At the r2SCAN+rVV10 level, Cu(V) in zinc orthovanadate in Cmce (1 in every 4 substituted) shows a net spin moment of the cell of 4 μB and a largest spin moment on one atom of 1.039 μB.
At the DFT (PBEsol) level, Re(Ta) in CsB2TaO6 in Pmn21 (1 in every 4 substituted) shows a net spin moment of the cell of 2 μB and a largest spin moment on one atom of 0.911 μB.
According to SOGGA11, W(Co) in Mn2CoAl in F-43m (12.5% W doping) (remark: doubtful) has a net spin moment of the cell of 13.09 μB and a largest spin moment on one atom of 2.556 μB.
At the DFT (PBEsol) level, B(Ge) in CaGeTe2 in Pm (1 in every 8 substituted) shows a net spin moment of the cell of 0.937 μB and a largest spin moment on one atom of 0.261 μB.
According to r2SCAN meta-GGA, Cd(Li) (site 2 of 2) in Li6CoO4 in P42/nmc (1 in every 24 substituted) has a net spin moment of the cell of 11 μB and a largest spin moment on one atom of 2.474 μB.
According to LDA+U, Na(Mg) in orthorhombic magnesium silicon nitride in Pna21 (1 in every 8 substituted) (remark: doubtful: the moment doesn't fit the electron count, so bands are partly filled on this k-mesh) has a net spin moment of the cell of 0.850 μB and a largest spin moment on one atom of 0.184 μB.
At the DFT (PBEsol) level, S substituting for O (next to 3 Cr and 2 Mg) in MgCr2O4 in Cmcm (1 in 24) (remark: not the ground state) shows a net spin moment of the cell of 36 μB and a largest spin moment on one atom of 2.524 μB.
According to DFT-LDA, Bi(S) (site 2 of 3) in NaScP2S6 in Fdd2 (1 in every 24 substituted) has a net spin moment of the cell of 1.001 μB and a largest spin moment on one atom of 0.342 μB.
According to DFT (PBEsol), Na(Si) in rutile-type silica (6.25% Na doping) (remark: doubtful: the moment doesn't fit the electron count, so bands are partly filled on this k-mesh) has a net spin moment of the cell of 1.727 μB and a largest spin moment on one atom of 0.194 μB.
According to r2SCAN meta-GGA, neutral V(In) in Li2In2STe3 in C2 (32 atoms/cell) has a net spin moment of the cell of 1 μB and a largest spin moment on one atom of 0.297 μB.
At the r2SCAN+rVV10 level, Pd(Co) in Rb2RhCo2S4 in Fmmm (1 in every 8 substituted) shows a net spin moment of the cell of 11 μB and a largest spin moment on one atom of 1.222 μB.
At the optB88-vdW level, Co(Ag) in chalcopyrite silver gallium telluride (1 in every 10 substituted) (remark: doubtful: the moment doesn't fit the electron count, so bands are partly filled on this k-mesh) shows a net spin moment of the cell of 2.25 μB and a largest spin moment on one atom of 1.929 μB.
At the DFT (PBEsol) level, Mg(Al) (site 3 of 3) in In2Ga2Al3N7 in Cm (1 in every 6 substituted) (remark: doubtful: the moment doesn't fit the electron count, so bands are partly filled on this k-mesh) shows a net spin moment of the cell of 0.592 μB and a largest spin moment on one atom of 0.091 μB.
At the r2SCAN meta-GGA level, Mn(Sn) in stannite silver zinc tin sulfide (1 in every 4 substituted) shows a net spin moment of the cell of 3.001 μB and a largest spin moment on one atom of 3.708 μB.
According to TASK, neutral V(I) (next to 4 Na and 2 Rb) in RbNa4I5 in C2/m (30 atoms/cell) has a net spin moment of the cell of 1 μB and a largest spin moment on one atom of 0.009 μB.
At the DFT (PBEsol) level, Rb(Sr) in SrHOI in C2/m (1 in every 8 substituted) (remark: doubtful) shows a net spin moment of the cell of 0.286 μB and a largest spin moment on one atom of 0.074 μB.